Computed values

At the SevenNet-0 (machine-learned potential) level, ZnY2SiN4 (I-42m) (on the lattice of ZnY2GeN4) shows a G_VRH of 35.44 GPa, an E_VRH of 96.16 GPa, a stiffness matrix element C11 of 162.7 GPa, a stiffness matrix element C12 of 93.72 GPa, a stiffness matrix element C13 of 92.29 GPa and a stiffness matrix element C33 of 132.0 GPa.